Computed values

DFT-r2SCAN predicts that the W-F pair (W on Cu's site and F on Cu's site) in Cu [Fm-3m] (108-site supercell) (remark: not checked against measurements; only an order of magnitude, with no vibrational entropy) has a log10 of the equilibrium pairing constant (the pairs' concentration over the product of the lone atoms', all per host atom, in dilute solution at 100 °C) of 2.0 and a log10 of the equilibrium pairing constant (the pairs' concentration over the product of the lone atoms', all per host atom, in dilute solution at 400 °C) of 1.1.